Computed values

- VNaCsCl6 (C2): DFT-HSE06 calculated Eg 2.46 eV
- WF6 (Pnma): DFT-HSE06 calculated Eg 6.99 eV
- LaZn (Pmma): DFT-r2SCAN calculated Eg 0.00 eV [experiment: LaZn (B2, Pm-3m): band gap = 0 eV (a metal, no gap)]
- GaRuCa2 (R3m): r2SCAN+rVV10 calculated Eg 0.00 eV
- Ga2Ir2Ca (I4/mmm): DFT-r2SCAN calculated Eg 0.00 eV
- Sn2Pd2ZrSc (R3m): DFT-r2SCAN calculated Eg 0.00 eV
- TaSc3Li4S8 (R-3m): DFT-r2SCAN calculated Eg 0.00 eV
- Pd2CaBaAs2 (P-3m1): DFT-r2SCAN calculated Eg 0.00 eV
- Mg2CaI6 (C2/m): DFT-HSE06 calculated Eg 4.47 eV
- AlIrRhY2 (Imm2): DFT-r2SCAN calculated Eg 0.00 eV
- Mn4TiS8 (R-3m): DFT-HSE06 calculated Eg 0.00 eV
- PuNa2Rb3F9 (P-3m1): DFT-r2SCAN calculated Eg 1.46 eV
- AgLa3SiTe7 (P63): r2SCAN+rVV10 calculated Eg 1.27 eV
- NaTlRuF6 (P312): DFT-HSE06 calculated Eg 2.33 eV
- Rb3VS3 (P21/c): r2SCAN+rVV10 calculated Eg 1.17 eV
- InLaBr4 (R-3m): r2SCAN+rVV10 calculated Eg 2.72 eV
- PtZnTeO6 (P42nm): DFT-r2SCAN calculated Eg 0.97 eV
- Co3Ag2F8 (C2/m): r2SCAN+U calculated Eg 2.06 eV
- NbK2H6 (P-62m): DFT-HSE06 calculated Eg 0.86 eV
- CuPt6Ir (I4/mmm): DFT-HSE06 calculated Eg 0.00 eV
- ReRb2H9 (P-62m): DFT-r2SCAN calculated Eg 5.55 eV
- MgBaGe (P63/mmc): DFT-HSE06 calculated Eg 0.25 eV
- Zn3TeSe2 (Cc): GW (G0W0@r2SCAN) calculated Eg 2.55 eV
- NpBa2O4 (I4/mmm): DFT-HSE06 calculated Eg 2.71 eV
- CaTaO2N (Pmc21): GW (G0W0@r2SCAN) calculated Eg 2.92 eV [experiment: CaTaO2N (perovskite, Pnma): band gap = 2.4 eV]
- GaZn5Ag4 (P4/mmm): DFT-r2SCAN calculated Eg 0.00 eV
- FeLiF3 (P21/m): DFT-HSE06 calculated Eg 3.74 eV
- C8H7Cl4N2O2 (P21/m): DFT-HSE06 calculated Eg 0.00 eV
- Ge5Te6 (C2/m): r2SCAN+rVV10 calculated Eg 0.00 eV
- TiCeRbS4 (P21/m): DFT-HSE06 calculated Eg 3.12 eV
- Ga2KRbH8 (R-3): DFT-HSE06 calculated Eg 6.08 eV
- KAcRhO3 (C2/m): DFT-HSE06 calculated Eg 0.00 eV